First-principles data

SevenNet-l3i5 (machine-learned potential) gives PbGe2SiO8 [C2] (+1% uniaxial strain along [100]) a cell volume per atom of 16.6 Å³/atom.
DFT (PBE) gives Cd4S3Se [P3m1] (4 GPa) a cell volume per atom of 25.2 Å³/atom.
DFT (PBEsol) predicts that Fe2MnPtB4 [Pm] has a density of 9.856 g/cm^3, a mean nearest-neighbor separation of 1.973 Å, a lattice constant a of 4.003 Å, a b of 3.024 Å, a cell length c of 5.638 Å and an interaxial angle β in the conventional cell of 91.74 deg.
B3LYP gives WMo3O12 [Pm] ((001) biaxial strain, ε = +2.4%) a theoretical lowest direct band-gap energy E_dir of 4.229 eV.